Computed values

Within r2SCAN+rVV10 on rescaled PBEsol geometries, the step along [01-1] (that of faces tilted towards (111)) on the (211) surface of Mo in Im-3m (unreconstructed, one layer high, from the vicinal (533) surface with terraces 14.4 Å wide) (remark: rough, as it depends on the slab's thickness; such dipoles came out smaller than the few measured ones) is found to have a step dipole per period along the edge (positive values lower the work function) of 0.114 D. Within rev-vdW-DF2, the reaction NH3* → NH2* + H* on Ir(111) precovered with 3.1 acac per nm² (1.61 nm² cell, acac: acetylacetonate) (remark: this method missed its lab check on clean surfaces' barriers; the layer has a lower arrangement that the search missed; the layer rearranges into a lower form than its reference; the search may have missed a lower arrangement of the layer; the clean surface's cell may differ in width) is found to have a ΔΔE_TS (covered − clean, each vs. gas phase) of 0.37 eV. Within rev-vdW-DF2, CH2C(C)C(C)CH2 adsorbed on the Ru(0001) surface precovered with 3.9 × 10^14 O atoms/cm² (lateral cell area: 1.02 nm²) (remark: this method missed its lab check on clean surfaces; the layer rearranges into a higher form than its reference, and a lower one may exist) is found to have a formation energy referenced to gas-phase CH4 and H2 of 6.19 eV and a ΔΔE_ads vs. clean surface (positive = weaker binding) of 0.90 eV. Within RPBE//rev-vdW-DF2, HBr* → Br* + H* on Si-terminated tetragonal MoSi2(112) is found to have an Ea from the adsorbed reactant of 0.09 eV and a transition-state energy referenced to the vapour-phase reactant of 0.11 eV. Tricarbonyl(cycloheptatriene)molybdenum adsorbed on clean W(110) (10 Pa gas pressure, 1.13 nm² cell) was studied in transition-state theory on optB88-vdW//r2SCAN+rVV10 (remark: not checked against measurements; the adsorbed molecule has a nearly broken bond), where its lg θeq for molecular adsorption at 250 °C, with no reactions considered equals 0.0. An O atom (bonded to 1 In and 2 Ga at 1.85 to 2.17 Å) in In-Ga-Zn oxide (amorphous, 5:1:6 metal atomic ratio) (non-defective cell, melt-quench realization 3) was studied in r2SCAN (remark: such values missed their lab check; a learned potential made the glass), where its ¹⁷O NMR quadrupolar coupling parameter C_Q equals 5.67 MHz and its asymmetry parameter η of the electric field gradient tensor equals 0.17. Within r2SCAN, a Ga atom (bonded to 4 O; 3.06 Å from the defect) at an O vacancy holding one H (charge -1; as H on metal; the missing O was bonded to 2 Ga and 2 Zn; nearest metals Zn at 1.3 Å, Zn at 1.6 Å, Ga at 2.3 Å, In at 2.8 Å and Ga at 3.2 Å) in amorphous InGaZnO4 (cooled at 3 K/ps) (remark: such values missed their lab check; a learned potential made the glass; it may ionize in a larger cell; metals trap two of the electrons, and in HSE06 such forms are almost never as stable as charge +1; the sign means little, as η is near 1) is found to have a ⁷¹Ga NMR quadrupolar coupling parameter C_Q of -6.4 MHz and an asymmetry parameter η of the electric field gradient tensor of 1. Within LAK on r2SCAN geometries, an O atom (of a hydroxyl; neighbours Zn at 2.01 Å (which has 4 O), Zn at 2.05 Å (5 O), In at 2.25 Å (4 O); H at 0.978 Å; 0.98 Å from the defect) at interstitial H (charge -1; as a hydroxyl; nearest metals Zn at 2.3 Å, Ga at 2.5 Å, Zn at 2.6 Å, In at 2.8 Å and Zn at 2.9 Å) in In-Ga-Zn oxide (amorphous, 4:2:3 metal atomic ratio) (remark: such values missed their lab check; a learned potential made the glass; it may ionize in a larger cell; metals trap two of the electrons, and in HSE06 such forms are almost never as stable as charge +1; includes a lasting rearrangement of the glass) is found to have a ¹⁷O NMR quadrupolar coupling parameter C_Q of -5.44 MHz and an asymmetry parameter η of the electric field gradient tensor of 0.26. Hf-substituted wurtzite AlN (cation-site fraction 6.25%) with compensating cation vacancies (cation-site fraction 2.08%) ((0001) film, 0% biaxial strain, one Al44Hf3N48 SQS, single-domain) was studied in r2SCAN+rVV10, where its frozen-ion piezoelectric stress coefficient e33 equals -0.45 C/m2, its e33, ionic part equals 2.16 C/m2 and its unrelaxed-ion elastic constant C33 equals 455 GPa. the SiF3-NH2 + HF reaction in water (Si–N bond breaking, silicon nitride cluster model) (3 additional explicit H₂O, etchant at 1 mol L⁻¹, associative reaction path) was studied in DLPNO-CCSD(T)/CBS//B3LYP-D4 plus ωB97M-V/SMD solvation (remark: this method missed its lab check; ωB97M-V's Si-N barriers are far below those from measured etch rates), where its maximum Gibbs energy rise from the reactants or any minimum to a later transition state at 25 °C equals 78.0 kJ/mol and its log₁₀(k_TST/s⁻¹) per bond (25 °C, [etchant] = 1 M) equals -0.9. Within r2SCAN+rVV10 on rescaled rev-vdW-DF2 geometries, B diffusion toward the bulk at the Si-terminated (111) surface of C54 TiSi2 (axes a < b < c, 1.5 B atoms/nm², from its most stable site up to 2.15 Å deep to that 2.15 to 4.3 Å deep) (remark: not checked against measurements; the clean surface is partly reconstructed) is found to have an overall energy barrier without zero-point correction of 1.49 eV. F on O's site in amorphous In-Zn oxide (In:Zn = 1:5) (at an O site originally bonded to Zn at 1.93 Å, Zn at 1.99 Å, Zn at 2.04 Å, Zn at 2.07 Å, Fermi level at the conduction band minimum, against ½F2 and ½O2) was studied in r2SCAN (remark: a learned potential made the glass; not checked against measurements; one site in one model), where its E_f (q = +1) equals -1.50 eV. The reaction H(g) → H(surface) on H/Pd(111) with 1.3 H atoms nm⁻² adsorbed on the originally clean surface (A = 0.79 nm² per surface cell) was studied in rev-vdW-DF2//r2SCAN+rVV10 (remark: r2SCAN+rVV10 missed its lab check; its electronic state is in doubt; r2SCAN+rVV10's magnetism here may be an artefact), where its avg. reaction energy, zero to current coverage equals -2.96 eV. the gas-phase dissociative electron attachment e⁻ + Cu(acac)(CO) → Cu(CO)⁻ (as loosely held pieces) + acac (acac: acetylacetonato) was studied in PBE0-D3(BJ)//ωB97X-D3(BJ) (remark: not checked against measurements; a ground state's spin is unsure), where its reaction threshold energy from thermochemistry at 0 K equals 3.68 eV. Within PBE0-D3(BJ)//ωB97X-D3(BJ), the production of PF3⁻ plus Cr(PF3) by dissociative attachment of a free electron to vapor-phase Cr(PF3)2 (remark: not checked against measurements) is found to have a reaction threshold energy from thermochemistry at 0 K of 0.53 eV. Within CCSD(T)//PBE0-D3(BJ), the gas-phase reaction Ta(CF3)Cl4 → Ta(CF3)Cl3 + Cl is found to have a bond dissociation enthalpy at 298 K of 359.5 kJ/mol. Al-doped polar orthorhombic HfO2 (Pca2₁) with Al on 6.25% of cation sites and charge-compensating vacancies on 1.56% of O sites (in-plane cell vectors of the polar phase's (001) plane scaled by +1% biaxial strain, own orientation of lowest energy, one special quasi-random Hf30Al2O63 cell) was studied in r2SCAN+rVV10, where its effective coordination number of Al equals 5.0, its mean bond distance of Al to its bonded neighbours equals 1.903 Å, its effective coordination number of Hf equals 6.5, its mean bond distance of Hf to its bonded neighbours equals 2.125 Å, its effective coordination number of O equals 3.3 and its mean bond distance of O to its bonded neighbours equals 2.109 Å. The reaction OH* + FC6H4NH2 → C6H5FN* + H2O on amorphous SiO2 with 4.1 OH/nm² (slab cell with a surface area of 1.45 nm²) was studied in r2SCAN+rVV10 (remark: this method missed its lab check on barriers; one patch of a glass that a learned potential made; the slab has a lower form), where its ΔE‡ (from the adsorbed state) equals 1.65 eV and its TS energy relative to separated reactants equals 0.51 eV. Substitutional copper on the gallium site in GaN (total spin moment of 2 μB in the 0 charge state and 1 μB in the -1 charge state) was studied in DD-r2SCAN (remark: such values missed their lab check), where its vertical transition energy for radiative electron capture, initial charge state 0 equals 1.96 eV, its vertical electron photoionization energy of the defect in charge state -1 equals 2.86 eV, its Eem for hole capture at q = -1 (vertical, if radiative) equals 0.83 eV and its vertical optical ionization energy, hole to the valence band, initial charge state 0 equals 1.73 eV. Substitutional magnesium on the hafnium site in monoclinic HfO2 (total spin moment of 0 μB in the 0 charge state and 1 μB in the -1 charge state) was studied in DD-r2SCAN (remark: one charge is never the lowest (negative U); such values missed their lab check), where its vertical transition energy for radiative electron capture, initial charge state 0 equals 0.36 eV. antipolar orthorhombic (Pbca) Hf0.5Zr0.5O2 with La on 12.5% of the cation sites, Si on 6.25% of the cation sites and compensating vacancies on 3.12% of the O sites (stress-free, one quasi-random Hf13Zr13La4Si2O62 cell) was studied in LDA (remark: not checked against measurements), where its shortest pseudocubic lattice parameter equals 5.026 Å, its second-longest pseudocubic lattice parameter equals 5.094 Å and its largest pseudocubic lattice parameter equals 5.240 Å. Within ωB97X-D3(BJ), gaseous Nb(NEt2)3⁻ (quartet, anion of: tris(diethylamido)niobium) is found to have a Hirshfeld charge on Nb of 0.41 e, a Hirshfeld charge on each diethylamido ligand of -0.47 e, a Hirshfeld spin population ρ_spin(Nb) of 2.41 and a Hirshfeld spin population on each diethylamido ligand of 0.20. Within PBEsol ΔSCF on HSE06 geometries, an added F atom (bonded to 2 In at 2.10 to 2.17 Å with an angle of 175°; 1.3 Å into the amorphous InGaZnO4 from the interface) at an O vacancy with added 2 F (charge 0; 1.3 Å into the amorphous InGaZnO4 from the interface) in a stack of bilayer of a-SiO2 on top of a-InGaZnO4 (remark: atoms' shifts narrowly missed their lab check; one small model of the interface) is found to have a F 1s core-level binding energy referenced to the a-InGaZnO4 VBM (calibrated against one experimental line) of 683.35 eV. Cleavage on the (100) plane of In in I4/mmm (body-centred tetragonal structure, cut between atomic planes 1.61 Å apart) was studied in r2SCAN+rVV10 on r2SCAN geometries (remark: not checked against measurements; in r2SCAN the structure is unstable, or nearly so, even before it's strained), where its ideal work of separation to form two surfaces relaxed with (1×1) periodicity equals 1.078 J/m², its ideal work of separation W_sep to create two unrelaxed surfaces equals 1.128 J/m² and its ideal cleavage strength (rigid separation, estimated at the opening where the r2SCAN stress peaks) equals 4.76 GPa. A Zn atom (bonded to 4 O; 1.99 Å from the defect) at an O vacancy (charge +2; the missing O was bonded to 1 In and 4 Zn; nearest metals Zn at 2.0 Å, Zn at 2.0 Å, In at 2.3 Å, Zn at 2.8 Å and Zn at 2.9 Å) in amorphous indium zinc oxide with an atomic In:Zn ratio of 1:3 was studied in LAK on r2SCAN geometries (remark: such values missed their lab check; a learned potential made the glass), where its ⁶⁷Zn NQCC (C_Q) equals -20.4 MHz. Within scalar-relativistic PBE0, a single gas-phase pair of neutral W atoms (most stable electronic state found, E = 0 for the dissociated atoms) (remark: not checked against measurements) is found to have an interatomic potential at 0.45 Å of 7235.5 eV, an interatomic potential at 0.5 Å of 5082.0 eV, an interatomic potential at 0.6 Å of 2569.0 eV, an interatomic potential at 0.7 Å of 1380.8 eV, an interatomic potential at 0.8 Å of 777.0 eV and an interatomic potential at 0.9 Å of 448.2 eV. A free-standing wire, 1.33 nm across and running along [0001], of WC in P-6m2, No. 187 (38 atoms per unit cell, composition W19C19) was studied in PBEsol on rescaled r2SCAN geometries (remark: this method missed its lab check on elements' work functions; partly reconstructed from the ideal cut), where its workfunction ϕ equals 5.01 eV. Within r2SCAN+rVV10, Te-substituted Pca2₁ HfO2, 12.5% of cation sites (unstressed, one Hf28Te4O64 special quasi-random structure, single-domain, long axis labelled 1, positive 3 along the polarization relative to the fluorite parent phase) (remark: not checked against measurements) is found to have a piezoelectric coefficient d31 of -3.5 pm/V, a piezoelectric coefficient d32 of -1.2 pm/V, a piezoelectric coefficient d15 of -4.3 pm/V and a piezoelectric coefficient d24 of 6.4 pm/V. Within RPBE-D3//r2SCAN+rVV10, HexSH adsorbed on Si(100)-(2×1), with one H on each dimer atom (molecular adsorbate, areal density 0.85 nm⁻²) (remark: not checked against measurements) is found to have an adsorption energy (negative if bound) of -0.42 eV. Within ωB97M-V/SMD//B3LYP-D4, the aqueous Si–Ge oxidation reaction between H2O2 and the Si(GeH3)2(OH)–GeH3 molecular cluster model of SiGe (multistep oxidation in 1 M etchant with 3 extra explicit solvent waters) (remark: this method missed its lab check; ωB97M-V's barriers for Ge and SiGe are far above those from measured etch rates) is found to have a maximum Gibbs energy rise from the reactants or any minimum to a later transition state at 25 °C of 91.2 kJ/mol, a log₁₀(k_TST/s⁻¹) per bond (25 °C, [etchant] = 1 M) of -3.2 and a dilute-limit log k at 25 °C (k = second-order Eyring rate constant per bond in M⁻¹ s⁻¹) of -3.2. Within HSE06-D3(BJ)//r2SCAN+rVV10, the reaction Ga(CH3)3(g) → Ga(CH3)2* + CH3* (dissociative adsorption) at two atoms of one trimer (bare As and bare As) on (111)B-oriented GaAs with a clean 2×2 surface (lateral cell area of 1.66 nm²) (remark: r2SCAN+rVV10 missed its lab check on barriers; other bonds change too) is found to have a reverse barrier of 0.80 eV. Ga-doped layered hexagonal Al0.67Sc0.33N (8.33% of cation sites, layers held flat) (in-plane lattice fixed to that of wurtzite (0001) at +2% biaxial strain, one Al28Sc16Ga4N48 special quasirandom structure) was studied in r2SCAN (remark: not checked against measurements), where its lattice parameter a equals 3.334 Å and its c-axis lattice constant equals 4.447 Å.